Simulation summary

Calculations on interstitial Y diffusion in O<sub>6</sub>ScY<sub>3</sub> (Ia-3) (ion charge: 3, path: the easiest) with r2SCAN on a learned potential's paths yield a barrier height for migration of 1.54 eV.
Calculations on interstitial Cl diffusion in O<sub>3</sub>SrTi (I4/mcm) (tetragonal, q=-1) with HSE06 yield an energy barrier for three-dimensional migration of 1.53 eV.
With HSE06, we obtain for interstitial Mg diffusion in Al<sub>2</sub>O<sub>3</sub> (C2/m) (θ-phase, q=+2) a migration energy along [0 1 0] of 0.51 eV.
Calculations on interstitial Si diffusion in C40 Si<sub>2</sub>V (path: the easiest) with r2SCAN on a learned potential's paths yield a barrier height for migration of 0.82 eV.
With HSE06 on a learned potential's paths, we obtain for Sc vacancy (V<sub>Sc</sub>) diffusion in xenotime-type AsO<sub>4</sub>Sc (ion charge: 3, path: the easiest) a barrier height for migration of 1.83 eV.
Calculations on interstitial Cu diffusion in La<sub>2</sub>O<sub>3</sub> (P-3m1) (hexagonal, q=+1) with HSE06 yield a migration barrier within the (0 0 1) plane of 0.30 eV.
With HSE06, we obtain for La migration by the vacancy mechanism in Y2O3 (Ia-3) (bixbyite, on Y's site, paired with a vacancy of Y, charge -3) an energy barrier for three-dimensional migration of 2.79 eV and a max. E<sub>TS</sub> over solute jumps of 2.44 eV.
Calculations on H migration by the interstitial mechanism in AlAs (zinc-blende, charge +1) with r²SCAN yield a migration barrier in all three dimensions of 0.50 eV.
Calculations on O vacancy (V<sub>O</sub>) diffusion in HfO<sub>2</sub> (polar orthorhombic, q=+2) with RPA+ on HSE06's orbitals (remark: not checked against measurements) yield a migration energy for a single jump over the shortest distance (2.52 Å) of 0.59 eV.
With r²SCAN, we obtain for interstitial H diffusion in SZn (F-43m) (zinc-blende, q=-1) an energy barrier for three-dimensional migration of 1.11 eV.
With HSE06, we obtain for Au migration by the interstitial mechanism in InGaZnO4 (P2/m) (ordered crystalline, charge +1) (remark: r2SCAN's barrier changed by +0.31 eV from the smaller supercell to the larger, so it may not be converged in the cell's size) a migration energy along [0 1 0] of 1.03 eV.
With r²SCAN, we obtain for interstitial Au diffusion in N<sub>4</sub>Si<sub>3</sub> (P6<sub>3</sub>/m) (β-phase, q=-1) a migration energy along [0 0 1] of 0.20 eV.
Calculations on Cu migration by the interstitial mechanism in Y3Al5O12 (garnet, charge +1) with CCSD(T) embedded in RPA+ (remark: this method missed its lab check) yield a migration barrier in all three dimensions of 0.47 eV.
Calculations on diffusion of the Sn<sub>Ti</sub>-V<sub>Ti</sub> complex in O<sub>2</sub>Ti (P4<sub>2</sub>/mnm) (rutile, q=-4) with HSE06 yield a migration energy along [0 0 1] of 2.24 eV and a max. E<sub>TS</sub> over solute jumps of 2.24 eV.
Calculations on diffusion of the Cl<sub>O</sub>-V<sub>O</sub> complex in Ga<sub>2</sub>O<sub>3</sub> (β-phase, q=+3) with r²SCAN (remark: The guest and the vacancy have formal charges of one sign, so they may repel, and be kept together only by the definition; this method missed its lab check) yield a migration energy along the [0 1 0] direction of 1.92 eV.
With RPA+ on r2SCAN's orbitals, we obtain for Li migration by the interstitial mechanism in In2O3 (bixbyite, charge +1) (remark: this method missed its lab check) a migration barrier in all three dimensions of 0.46 eV.